DFT results

4H-SiC, substitutional Ga impurity at the Si site paired with a Si antisite on the C site (Ga(Si)–Si(C)), ground-state structure at each charge state q by DD-r2SCAN (remark: the pair may not be bound; not checked against measurements) -> charge-state -1 relaxation volume, Fermi level pinned to the valence band edge 19.4 Å³, relaxation volume for q = -1, E_F at the CBM 19.0 Å³, gradient of formation energy against tensile biaxial strain, (001) plane, charge -1, p-type limit (E_F at VBM) -475 meV/%, strain derivative of the defect formation energy for uniaxial stress along [100] (tensile strain positive), charge state -1, E_F at the VBM, minimum over defect orientations -203 meV/%, max. dE_f/dε over orientations (uniaxial stress ∥ [100], tensile ε > 0, q = -1, E_F = E_VBM) -183 meV/%
alpha-Al2O3 (R-3c), interstitial Ta, in its lowest form at each charge by DFT (r2SCAN) (remark: not checked against measurements) -> charge-state +1 relaxation volume, Fermi level pinned to the valence band edge 23.3 Å³, relaxation volume for q = +1, E_F at the CBM 31.2 Å³
monoclinic HfO2, substitutional In impurity at the Hf site paired with a substitutional Mg impurity at the Hf site (In(Hf)–Mg(Hf)), ground-state structure at each charge state q by DFT (r2SCAN) (remark: the pair may not be bound; not checked against measurements) -> charge-state -3 relaxation volume, Fermi level pinned to the valence band edge 8.0 Å³, relaxation volume for q = -3, E_F at the CBM 5.4 Å³, gradient of formation energy against tensile biaxial strain, (001) plane, charge -3, p-type limit (E_F at VBM) -135 meV/%, slope of defect formation energy vs. tensile strain, uniaxial stress along [100], charge -3, Fermi level at the valence band edge -154 meV/%
wurtzite GaN (P63mc), As on N's site next to P on N's site, in its lowest form at each charge by DD-r2SCAN (remark: not checked against measurements) -> charge-state +2 relaxation volume, Fermi level pinned to the valence band edge 29.2 Å³, relaxation volume for q = +2, E_F at the CBM 41.3 Å³, gradient of formation energy against tensile biaxial strain, (001) plane, charge +2, p-type limit (E_F at VBM) -479 meV/%, strain derivative of the defect formation energy for uniaxial stress along [100] (tensile strain positive), charge state +2, E_F at the VBM, minimum over defect orientations -250 meV/%, max. dE_f/dε over orientations (uniaxial stress ∥ [100], tensile ε > 0, q = +2, E_F = E_VBM) 13 meV/%
alpha-quartz SiO2 (P3221, trigonal), substitutional Sn impurity at the Si site paired with H in an interstitial position (Sn(Si)–H(i)), ground-state structure at each charge state q by DD-r2SCAN (remark: not checked against measurements) -> charge-state +1 relaxation volume, Fermi level pinned to the valence band edge 10.0 Å³, relaxation volume for q = +1, E_F at the CBM 30.7 Å³, gradient of formation energy against tensile biaxial strain, (001) plane, charge +1, p-type limit (E_F at VBM) -43 meV/%, strain derivative of the defect formation energy for uniaxial stress along [100] (tensile strain positive), charge state +1, E_F at the VBM, minimum over defect orientations -49 meV/%, max. dE_f/dε over orientations (uniaxial stress ∥ [100], tensile ε > 0, q = +1, E_F = E_VBM) 23 meV/%